Simulation summary

Crystal & Symmetry & System & Functional & WF [eV] \\
\hline
(80-1) V4W4Mo3 surface & #12 & V4W4Mo3 termination above V4W4Mo3 & DFT (r2SCAN) & 4.76 \\
(311) half-Heusler ErAuSn surface & #216 & half a plane of Au termination above Sn & DFT (r2SCAN) & 4.11 \\
(01-12) La2MnIr3 surface & #166 & La termination above 2 Ir & DFT (r2SCAN) & 2.38 \\
(110) L12 Mn3Ge surface & - & half a plane of Mn termination above MnGe & DFT (r2SCAN) & 4.01 \\
(001) ScPtGe surface & #62 & Sc termination above PtGe & DFT (r2SCAN) & 3.49 \\
(100) YSc4O surface & #63 & YSc4O termination above YSc4O & DFT (r2SCAN) & 3.18 \\
Sc5NiZn4 & P4/mmm & (001) surface, ending in Sc over Ni & DFT (r2SCAN) & 3.24 \\
Sc6Zr2N & C2/c & (110) surface, ending in half a plane of Sc over Sc and Sc & DFT (r2SCAN) & 3.04 \\